Simulation summary

1. SiO2 [C2221]: DFT-LDA formation energy -3.0 eV/atom; vs experiment: SiO2 (phase not stated): formation enthalpy -910.7 kJ/mol, or -3.146 eV/atom (298 K)
2. YB2C2 [C2/m], oxygen atom occupying a boron lattice site (O_B), site fraction 1/12: DFT (PBE) lattice constant a 7.562 Å, lattice constant b 7.677 Å, lattice constant c 3.635 Å, mean distance from the doped site to its 3 nearest neighbours 1.920 Å, change in volume per atom 3.076 %
3. RuNiSi4 [P4/mmm], Mn substituting for Ru, 1 in 4: vdW-DF-cx density of states within about 0.4 eV of the Fermi level 0.428 states/eV per atom, spin polarisation near the Fermi level -9.85 %, net spin moment of the cell 1.01 μB, largest spin moment on one atom 0.932 μB
4. SnBiSbTe4, neutral tellurium vacancy (V_Te) (next to 3 Bi and 3 Sn) in a sheet, 28 atoms per supercell: DFT (PBE) height between the outermost atoms 11.14 Å, mean outward shift of the defect site's first shell of neighbours -0.121 Å, largest shift of a host atom 0.295 Å